First-principles data

When VNi5 (C2/m) (+1% uniaxial strain parallel to [001]) is calculated with OFR2, the N(E) within ~0.2 eV of E_F is 1.038 states/eV per atom.